Calculated properties

r2SCAN+SOC gives Ag3Al (1 0 0) in C2/m, no. 12 (t_film = 8.0 Å) (remark: doubtful: it includes the strain energy of another functional's geometry) a surface energy of 1.10 J/m².

BLYP gives As2K4Pd (0001) in R-3m, no. 166 (t_film = 9.2 Å) (remark: doubtful: it includes the strain energy of another functional's geometry) a surface energy of 0.14 J/m².

PBEsol gives Al3Ir2La (1 1 0) in Cmcm, no. 63 (t_film = 6.2 Å) a surface energy of 1.71 J/m².

r2SCAN gives SnTaTi2 (1 1 0) in P4/mmm, no. 123 (t_film = 9.6 Å) a surface energy of 1.74 J/m².

PET-OMAD-S (machine-learned potential) gives the (11-20) surface of LaSeF in P63/mmc (6.3 Å film) a surface energy of 0.55 J/m².

WC predicts that Cu2Ti (1 0 0) in Cmcm, no. 63 (t_film = 11.8 Å) (remark: doubtful: it includes the strain energy of another functional's geometry) has a surface energy of 2.63 J/m².

HSE06 predicts that Ag2Mg3Rh (1 0 1) in P4/mmm, no. 123 (t_film = 9.1 Å) (remark: doubtful: it includes the strain energy of another functional's geometry) has a surface energy of 1.27 J/m².

PBEsol predicts that the (101) surface of V2RhPd2 in I4/mmm (8.0 Å film) has a surface energy of 2.66 J/m².